We ran HSE06 on r²SCAN geometries on a Zn atom (bonded to 4 O; 2.68 Å from the defect) at an O vacancy (charge +2; the missing O was bonded to 1 In, 1 Ga and 2 Zn; nearest metals Zn at 2.3 Å, In at 2.7 Å, Zn at 2.7 Å, Ga at 2.9 Å and Ga at 3.3 Å) in amorphous In-Ga-Zn oxide (In:Ga:Zn = 3:1:2) (remark: such values missed their lab check; a learned potential made the glass; the sign means little, as η is near 1) and found that its quadrupole coupling C_Q of ⁶⁷Zn is -25.1 MHz.
When the unimolecular decomposition of MoCl4I(g) to MoCl3I(g) and Cl(g) is calculated with ωB97M-V//ωB97X-D3(BJ) (remark: not checked against measurements), the bond dissociation energy at 0 K is 1.73 eV.
We ran a collision-limit estimate on PBE0-D3(BJ) on the gas-phase reaction MnCp(CO)2(CNMe) → MnCp(CO)(CNMe) + CO (CNMe: methyl isocyanide) (remark: not checked against measurements) and found that its log10 of an upper bound on the high-pressure rate constant in s⁻¹ (200 °C) is -1.2, its log10 of an upper bound on the high-pressure rate constant in s⁻¹ (300 °C) is 2.4 and its log10 of an upper bound on the high-pressure rate constant in s⁻¹ (400 °C) is 5.0.
We ran r²SCAN+rVV10//rev-vdW-DF2 on the reaction Co(iPr-dad)* → Co* + iPr-dad* on Si-terminated CoSi2(111) (iPr-dad: 1,4-diisopropyl-1,4-diazabutadiene) (remark: this method puts whole depositions too far uphill) and found that its reaction energy (each species adsorbed separately) is -0.29 eV.
When CsCl-type RuZr (r2SCAN-optimized geometry) is calculated with PBEsol, the ballistic conductance per area (across the (001) plane) is 0.449 ×10¹⁵ S/m², the ballistic conductance per area (across the (110) plane) is 0.444 ×10¹⁵ S/m² and the ballistic conductance per area (across the (111) plane) is 0.442 ×10¹⁵ S/m².
We ran ωB97M-V/SMD//B3LYP-D4 on the first transition state in the aqueous cleavage of the Ge-Ge bond of GeH(SiH3)2-GeH3 (a cluster model of SiGe) by HF2⁻ (3 further explicit waters, etchant at 1 mol/L, direct path with no adduct; at this point: Ge-F forms and Ge-Ge breaks) and found that its Ge-Ge Wiberg bond order (bond to the leaving group) is 0.05, its intrinsic atomic orbital charge on the central Ge is 0.51 e, its intrinsic atomic orbital charge on the leaving Ge is -0.39 e and its Ge-F Wiberg bond order (forming bond) is 0.53.
When monoclinic P21/c ZrO2 doped with 12.5% Si on the cation sites (stress-free, Zr28Si4O64 SQS supercell, one configuration) is calculated with PBEsol (remark: a more distorted form of the stress-free monoclinic phase is lower), the mean static permittivity (at fixed strain) is 21.1, the lowest principal static permittivity (at fixed strain) is 17.2, the middle principal static permittivity (at fixed strain) is 21.2 and the highest principal static permittivity (at fixed strain) is 24.9.
When a C atom (bonded to H and 2 C, and to Al of the surface) of intact adsorbed thiophene on clean (0001) face of Al2O3 in the alpha phase (0.73 nm⁻² coverage) is calculated with PBEsol ΔSCF on r²SCAN+rVV10 geometries (remark: its lab check passed, but had no case like this), the core-level C 1s binding energy (from the vacuum level of the adsorbate-free surface, calibrated to one measured line) is 290.76 eV.
We ran PBE0-D3(BJ)//ωB97X-D3(BJ) on the gas-phase dissociation Ge(iPr)Cl3 → Ge(iPr)Cl2 + Cl (remark: not checked against measurements) and found that its bond dissociation energy at 0 K is 3.95 eV.
We ran r²SCAN-D4//ωB97X-D3(BJ) on the gas-phase ion-pair formation e⁻ + InF3(NHMe2) → InF3⁻ + HNMe2⁺ + e⁻ (remark: not checked against measurements) and found that its thermochemical threshold energy at 0 K is 7.05 eV.
We ran HSE06 on r²SCAN+rVV10 geometries on polar orthorhombic (Pca21) HfO2 with Mg on 3.12% of the cation sites and compensating vacancies on 1.56% of the O sites ((001) film at +1% biaxial strain, one quasi-random Hf31MgO63 cell, uniform polarization reversal with the polar and spacer layers swapping roles) (remark: not checked against measurements) and found that its switching barrier is 30.8 meV per formula unit.
We ran HSE06 ΔSCF on an O atom (bonded to 2 Si at 1.65 to 1.66 Å with an angle of 139°; 2.6 Å from the defect's centre; 2.9 Å into the amorphous SiO2 from the Si0.75Ge0.25/SiO2 interface at the channel's upper face) at an O vacancy (charge 0; 2.2 Å into the amorphous SiO2 from the Si0.75Ge0.25/SiO2 interface at the channel's upper face) in a stack of HfO2/SiO2 dielectric stack on the (001) surface of Si0.75Ge0.25 constrained in plane to the Si lattice constant (remark: atoms' shifts narrowly missed their lab check; one small model of the interface; the alloy is an ordered stand-in) and found that its core-level O 1s binding-energy shift (relative to the mean line inside the amorphous SiO2 on the channel's upper face without the defect) is -0.37 eV.